Simulation summary

harmonic transition-state theory on RPBE//rev-vdW-DF2 predicts that H elimination from adsorbed SiH2CH3 to adsorbed SiHCH3 on Si-terminated ZrSi2(021) (lattice axes c < a < b) has a 200 °C forward rate constant, log10(k/s⁻¹) of 8.4, a 300 °C forward rate constant, log10(k/s⁻¹) of 9.2, a 400 °C forward rate constant, log10(k/s⁻¹) of 9.8 and a 300 °C reverse rate constant per site at unit coverages, log10(k/s⁻¹) of 6.8.
r2SCAN+rVV10 predicts that the removal of one surface atom as GeCl2(g) on germanium (100) surface, initially bare with p(2×2) buckled dimers, with 9.4 × 10¹⁴ Cl atoms/cm² adsorbed (1.28 nm² slab cell) (remark: not checked against measurements; a rebuilt layer, which a real surface needn't reach; an upper bound) has a removal energy at the easiest site found, with any ligands taken from the surface of 1.05 eV.
HSE06 band edges on the r2SCAN+rVV10 line-up gives a wurtzite-type AlN(0001) capacitor with Ti-terminated TiN(111) electrodes at zero bias (8 cation planes thick, rock-salt TiN strained to fit the film, abrupt single-domain model, with 1/3 N removed for each outermost cation at its top interface, polarized toward the top interface) (remark: this method missed its lab check; sensitive to spin) an n-type Schottky barrier with polarisation pointing away from the interface of 2.21 eV, a Schottky barrier for electrons Φ_Bn (P toward the contact) of 2.00 eV, a φ_Bp at the interface where P points from the electrode into the film of 3.46 eV and a Φ_p (P pointing toward the interface) of 3.67 eV.
r2SCAN gives Zn at the Σ5 (310)[001] symmetric tilt grain boundary in bcc Mo (1.27 solute atoms per nm²) (remark: this method missed its lab check) a min. E_seg, E(most stable segregation site) − E(most stable site in bulk Mo) of -0.36 eV.
RPBE//rev-vdW-DF2 predicts that the reaction Hf(CH3O)(MeCp)2(CH3)* → Hf(CH3O)(MeCp)2(CH2)* + H* on Si-terminated HfSi(210) (axes b < c < a) has an E_TS − E(gas-phase reactant) of 1.88 eV.
binary-encounter-Bethe (BEB) theory on G0W0 levels//ωB97X-D3(BJ) gives gaseous Si(GeH3)(NMe2)3 (name: tris(dimethylamino)(germyl)silane) (remark: this method missed its lab check) a peak total electron-impact ionisation cross-section of 34.2 Å².
r2SCAN on HSE06 geometries gives Sc on Hf's site next to Ti on Hf's site in monoclinic HfO2 (P21/c) (charge 0, spin 1/2, about C1 symmetry, nucleus: Hf with 7 O at 2.05 to 2.23 Å, 2.23 Å from the atom with the most spin) (remark: a lower, rearranged state exists) a local spin population from Voronoi analysis of -0.012 electrons.
HSE06 on r2SCAN geometries gives Se-substituted BAs (F-43m, As-site dopant fraction 6.25%, dopant concentration 2.3×10²¹ cm⁻³) (neutral dopants on a regular lattice, r2SCAN cell of the dopant-free crystal, SOC off) (remark: this method missed its lab check) a theoretical shift in bandgap energy from the undoped to the doped crystal (host-like band edges) of -0.057 eV.
r2SCAN ΔSCF on r2SCAN+rVV10 geometries gives a Si atom (in SiH3; bonded to 3 H, and to Si of the surface) of reacted Si2H6 (split into SiH3 (on Si) and SiH3 (on Ge)) on bare Si0.5Ge0.5(100), with buckled dimers (p(2×2)) (coverage 0.82 per nm²) (remark: its lab check passed, but had no case like this; one random arrangement of the alloy; other products may be lower) a BE(Si 2p3/2) relative to E_vac of the surface prior to adsorption (single-line experimental calibration) of 104.80 eV, a Si 2p3/2 CLS relative to the substrate component of 0.59 eV, an initial-state contribution to the Si 2p3/2 core-level shift relative to the substrate peak of -0.61 eV and a ΔBE_final(Si 2p3/2) vs. substrate peak of 1.20 eV.
r2SCAN predicts that a Ga atom (neighbours O at 1.84, 2.01, 2.04 and 2.07 Å; H at 1.68 Å; nearest metal Zn at 2.80 Å; 1.68 Å from the defect) at an O vacancy holding two H (charge +2; as one H on metal and a hydroxyl; the missing O was bonded to 2 In and 1 Ga; nearest metals Ga at 1.8 Å, In at 2.3 Å, In at 2.4 Å, Zn at 3.4 Å and Zn at 3.7 Å) in amorphous indium gallium zinc oxide with an atomic ratio of In:Ga:Zn = 5:1:6 (remark: such values missed their lab check; a learned potential made the glass) has a C_Q(⁷¹Ga) of -26.1 MHz and an electric field gradient asymmetry parameter of 0.63.
PBEsol ΔSCF on r2SCAN+rVV10 geometries gives an In atom (in C4H12InN2; bonded to 2 N, and to 2 O of the surface) of the adsorbed product of the step O-H* + In(NMe2)3 → O-In(NMe2)2* + HNMe2 on hydroxylated w-ZnO(0001) with a bridging OH coverage of 5.6 nm⁻² (coverage 0.92 × 10¹⁴ cm⁻²) (remark: not checked against measurements; the slab has an unscreened polarization field; the product may have lower forms) a core-level In 3d5/2 binding-energy shift (relative to In bonded to 3 N in gaseous In(NMe2)3) of -3.00 eV.
r2SCAN molecular dynamics predicts that a recoiling P atom in GaP (F-43m) (single 13.1 eV recoil event, 4 Ga nearest neighbours, 144-atom supercell at 0 K, initial velocity ~3° from [100] and 52° from the vector to one of those neighbours, aimed to miss the Ga atom 4.2 Å ahead by 1.8 Å) has a potential energy relative to the perfect crystal at 40.29 fs of 8.84 eV, a potential energy relative to the perfect crystal at 57.7 fs of 10.84 eV, a potential energy relative to the perfect crystal at 89.01 fs of 10.80 eV, a potential energy relative to the perfect crystal at 130.75 fs of 10.88 eV, a potential energy relative to the perfect crystal at 193.36 fs of 10.49 eV and a potential energy relative to the perfect crystal at 292.49 fs of 9.90 eV.
r2SCAN+rVV10 predicts that the band of the rock of CH3 bonded to N (2 modes per cell) at the reacting site after the step NMe2* → NMe* + CH3* (earlier: NMe2 is adsorbed alone) on pristine Ru(0001) (1.0 nm² per periodic cell) (remark: such values missed their lab check in r2SCAN+rVV10; the product may have lower forms) has an intensity-weighted centroid of the harmonic frequencies of 1093 1/cm and a harmonic frequency ω of the deuterated analog (D for H) of 866 1/cm.
r2SCAN on PBEsol geometries predicts that Ru50Zr50 (amorphous) (melt-quench model) (remark: a learned potential made the glass) has an approximate Ru share of the PDOS at E_F of 68 % and an approximate Zr share of the PDOS at E_F of 32 %.
RPBE predicts that an ordered alloy with Si on 1 of 8 N sites in TiN (Fm-3m) (neutral Ti8N7Si cell of symmetry Fm-3m, in tension along [100], other stresses relaxed) has a true stress σ at a tensile strain of 15% of 24.5 GPa, a true stress σ at a tensile strain of 17.5% of 24.1 GPa and a true stress σ at a tensile strain of 20% of 22.4 GPa.
ωB97M-V/SMD//B3LYP-D4 predicts that the aqueous cleavage of the Hf-O bond of Hf(OH)3-OHf(OH)3 (a cluster model of HfO2) by H3PO4 (1 further explicit water, etchant at 1 mol/L, an alternative to the lowest path found, a path on which the metal first binds the new group) (remark: this method missed its lab check; the metal has fewer neighbors than in many solids, so may react far more easily than its film; the metal may hold too few waters; ωB97M-V's barriers on metals are below measured ones; forms with a further bridge, which can be much lower, were left out) has a Gibbs energy of activation at 25 °C taken as the largest increase from the reactants or any preceding minimum of 59.7 kJ mol⁻¹.